DFT results

- low-density amorphous InGaZnO4 (5.24 g/cm³), Ga atom (bonded to 4 O at 1.83 to 1.86 Å), non-defective cell, melt-quench realization 2: HSE06 on r2SCAN geometries (remark: such values missed their lab check; a learned potential made the glass) gallium-71 quadrupolar coupling C_Q 13.1 MHz